Computed values

crystal; case; theory; remark; result
pair of neutral Zr and Te atoms in vacuum; b = 0 trajectory on the lowest electronic state found, as a function of relative translational energy; scalar-relativistic ωB97M-V; not checked against measurements; "distance of closest approach (at 1 eV) 1.997 Å; distance of closest approach (at 3 eV) 1.928 Å; distance of closest approach (at 10 eV) 1.775 Å; distance of closest approach (at 30 eV) 1.551 Å; distance of closest approach (at 100 eV) 1.240 Å; distance of closest approach (at 300 eV) 0.958 Å"
pair of neutral Na and Co atoms in vacuum; b = 0 trajectory on the lowest electronic state found, as a function of relative translational energy; scalar-relativistic ωB97M-V; not checked against measurements; "distance of closest approach (at 1000 eV) 0.4176 Å; distance of closest approach (at 3000 eV) 0.2738 Å"
pair of neutral Nb and Tc atoms in vacuum; b = 0 trajectory on the lowest electronic state found, as a function of relative translational energy; scalar-relativistic r2SCAN; not checked against measurements; "distance of closest approach (at 1000 eV) 0.670 Å; distance of closest approach (at 3000 eV) 0.4755 Å"
pair of neutral O and K atoms in vacuum; b = 0 trajectory on the lowest electronic state found, as a function of relative translational energy; scalar-relativistic MP2; not checked against measurements; "distance of closest approach (at 1000 eV) 0.3497 Å; distance of closest approach (at 3000 eV) 0.2139 Å"